Simulation summary

a mean-field microkinetic model on RPBE//rev-vdW-DF2 (worse than guessing on published processes) predicts that Mo thermal ALD on Mo(110) with MoF6 as the precursor and HCHO as the co-reactant (doses: 10 Pa for 2 s then 100 Pa for 10 s, with 5 s purges) (remark: this model missed its lab check; saturation is unsure, as dense layers rebuild the surface; no growth of Mo, with solid C favoured; that may be false, as this functional puts deposition too far uphill) has a net number of Mo atoms deposited per unit area per cycle at 200 °C of 0.00 atoms/nm² and a net number of Mo atoms deposited per unit area per cycle at 300 °C of 0.00 atoms/nm².